Computed values

Formula & Space group & Case & Functional & Result \\
\hline
Y3MgN & #221 & +3% biaxial strain in the (001) plane, other dimensions held & DFT (PBEsol) & lowest optical phonon at the zone centre (negative if imaginary) 116.7 cm⁻¹ \\
VZr2B4 & #71 & +1.2% biaxial strain in the (001) plane & DFT (r2SCAN) & lowest optical phonon at the zone centre (negative if imaginary) 176.0 cm⁻¹ \\
Zr4CN3 & #166 & +1.5% shear strain between [0001] and [1-100] & DFT (PBEsol) & lowest optical phonon at the zone centre (negative if imaginary) 123.5 cm⁻¹ \\
AlB5N6 & #156 & +0.75% biaxial strain in the (0001) plane & DFT (PBEsol) & lowest optical phonon at the zone centre (negative if imaginary) 154.9 cm⁻¹; mean lattice thermal conductivity at 300 K 201.2 W/(m K); lattice thermal conductivity across the c axis at 300 K 259.9 W/(m K); mean lattice thermal conductivity at 300 K with a single isotope of each element 247.0 W/(m K) \\
WZr2HfN4 & #25 & - & DFT (PBEsol) & lowest optical phonon at the zone centre (negative if imaginary) 105.6 cm⁻¹ \\
Zn2MnBa2As2O2 & #139 & - & DFT (PBEsol) & lowest optical phonon at the zone centre (negative if imaginary) 62.37 cm⁻¹ \\
In4NPAs2 & #156 & +3% biaxial strain in the (10-10) plane, other dimensions held & DFT (r2SCAN) & lowest optical phonon at the zone centre (negative if imaginary) 38.00 cm⁻¹ \\
TiNbGaAl & Pmmm & +1% biaxial strain in the (100) plane & PET-OMat-S (machine-learned potential) & lowest optical phonon at the zone centre (negative if imaginary) 159.6 cm⁻¹ \\